Crystal  Symmetry  System  Functional  r2SCAN Ziman electron-phonon resistivity at 77 K, SOC-corrected where applicable [μΩ-cm]
YHfGa6  #123  -  the Boltzmann equation for a metal (r²SCAN, scaled by Ziman's formula, with PBEsol's spin-orbit correction)  3.32
hR24-tungsten triboride  -  -  the Boltzmann equation for a metal (r²SCAN, scaled by Ziman's formula, with PBEsol's spin-orbit correction)  1.43
HfZr7  P-6m2  spin-orbit: if heavy  the Boltzmann equation for a metal (r²SCAN, scaled by Ziman's formula, with PBEsol's spin-orbit correction)  8.26
Hf2ZrSb  #63  -  the Boltzmann equation for a metal (r²SCAN, scaled by Ziman's formula, with PBEsol's spin-orbit correction)  11.90
LuMgAg  #189  -  the Boltzmann equation for a metal (r²SCAN, scaled by Ziman's formula, with PBEsol's spin-orbit correction)  5.48
BaPtZn2  Cmcm  -  the Boltzmann equation for a metal (r²SCAN, scaled by Ziman's formula, with PBEsol's spin-orbit correction)  8.12
ScHfRuRh  #216  spin-orbit: if heavy  the Boltzmann equation for a metal (r²SCAN, scaled by Ziman's formula, with PBEsol's spin-orbit correction)  1.24
Hf6N  #162  -  the Boltzmann equation for a metal (r²SCAN, scaled by Ziman's formula, with PBEsol's spin-orbit correction)  15.77
rock-salt TaC  Fm-3m  -  the Boltzmann equation for a metal (r²SCAN, scaled by Ziman's formula, with PBEsol's spin-orbit correction)  3.33
Hf2ZrSnN  #63  -  the Boltzmann equation for a metal (r²SCAN, scaled by Ziman's formula, with PBEsol's spin-orbit correction)  7.55
Hf4BN3  #166  spin-orbit: if heavy  the Boltzmann equation for a metal (r²SCAN, scaled by Ziman's formula, with PBEsol's spin-orbit correction)  4.08
ScW2  #227  spin-orbit: if heavy  the Boltzmann equation for a metal (r²SCAN, scaled by Ziman's formula, with PBEsol's spin-orbit correction)  3.36